DFT-PBE predicts that InGa2AlO6 (Cm) (remark: doubtful: it includes the strain energy of another functional's geometry) has a formation energy of -2.02 eV/atom. vdW-DF-C09 gives CdCl2-type NiCl$_2$ (-3% biaxial strain in the (0001) plane, other dimensions held) (remark: doubtful) an electron effective mass of 1.29 m_e. MACE-MPA-0+D3(BJ) (machine-learned potential) predicts that KLaHf$_2$O$_6$ (Pmm2, #25) (remark: without LO-TO splitting) has a highest zone-center phonon of 782 cm-1. DFT (LDA) predicts that Ta$_2$SbVO$_{10}$ (Pm, #6) has a volume of 11.5 Å³/atom. DFT (LDA) gives Au$_3$Ag$_3$Sn$_2$ (Pmm2, #25) (at 5 GPa) a density of states within about 0.2 eV of the Fermi level of 0.304 states/eV per atom. PET-OMat-S (machine-learned potential) predicts that Co$_3$PdSi$_8$ (C2/m, #12) (remark: without LO-TO splitting) has a highest zone-center phonon of 390 cm-1. PBE+D3 predicts that a 2D form of BiSbTe$_3$ (+6% biaxial strain in its plane) has a lowest optical phonon at the zone centre (negative if imaginary) of 32.38 cm⁻¹. MACE-MPA-0+D3(BJ) (machine-learned potential) gives As$_2$OSe$_2$ (P4/nmm, #129) a volume of 18.6 Å³/atom. DFT-r2SCAN predicts that ordered RuGe$_{0.5}$Si$_{0.5}$ (P4/mmm, #123) (+2% biaxial strain in the (110) plane, other dimensions held) has a density of states within about 0.2 eV of the Fermi level of 0.169 states/eV per atom, an energy relative to the unstrained cell of 17.03 meV/atom and a mean in-plane stress, positive in tension of 10.06 GPa. DFT-PBEsol predicts that ordered In$_{0.625}$Ga$_{0.375}$P (C2, #5) has a calculated smallest direct gap of 0.562 eV. DFT-HSE06 predicts that a sheet of HfSnS4 has a calculated band gap of 1.18 eV. DFT-PBEsol gives MnAu$_3$B$_2$C$_2$ (P$\bar{6}$m2, #187) (remark: doubtful: it includes the strain energy of another functional's geometry) a formation energy of 0.96 eV/atom.